triclinic C2H8N8O6 (#2) by r2SCAN+rVV10 => energy above hull 555 meV/atom, cohesive energy 3.93 eV/atom, density 1.93 g/cm³
monoclinic NaPdO(AsO4) (#15) by DFT (r2SCAN) => states at the Fermi level 0.21 per eV per atom
orthorhombic Cr3Fe (#65) by DFT (r2SCAN) => magnetic moment 0.00 μB/atom
monoclinic GaRhCl6 (#5) by r2SCAN+rVV10 => hole mass (along a) 2.4 m_e, hole mass (normal to the ab plane) 2.9 m_e, hole mass (along b) 4.2 m_e
tetragonal NbMoPt14 (#123) by DFT (r2SCAN) => formation energy -0.29 eV/atom
cubic CsYbCl3 (#221) by r2SCAN+rVV10 => electrons per atom (filled shells, Cl 3p) 5.5, band centre from the valence band top (filled shells, Cl 3p) -6.06 eV
Y2Ni3CuP4 (P-4m2) by DFT (r2SCAN) (remark: metallic, and in good metals electrons carry most of the heat) => bulk over shear modulus 2.29, longitudinal sound speed 6.06 km/s, transverse sound speed 3.19 km/s, mean sound speed 3.56 km/s, Debye temperature 435 K, minimum lattice thermal conductivity 1.2 W/(m K)
orthorhombic VMn3Ru4 (#47) by DFT (r2SCAN) => elastic constant (C44) 83.7 GPa, elastic constant (C55) 141 GPa, elastic constant (C66) 145 GPa
monoclinic Ni6OF11 (#8) by r2SCAN+U => volume 11.1 Å³/atom
hexagonal Mg3Rh2AuIn3 (#189) by DFT (r2SCAN) => states at the Fermi level 0.44 per eV per atom
(NH4)2PtCl6 (Fm-3m) by r2SCAN+rVV10 => elastic constant (C11) 34.9 GPa, elastic constant (C12) 17.4 GPa, elastic constant (C44) 15.3 GPa
rhombohedral NaAg2LaCl6 (#148) by r2SCAN+rVV10 => nearest neighbours (Ag–Cl) 2.67 Å, nearest neighbours (Na–Cl) 2.75 Å, nearest neighbours (La–Cl) 2.80 Å